DFT results

crystal & case & functional & remark & E_mix (reference: ZnGeCl6 and ZnSiCl6 sheets of the same type) [meV/atom] \\
\hline
Zn3SiGe2Cl18 & 2D form & PBE & doubtful: the cell and its end members may not have kept one structure & 0.039 \\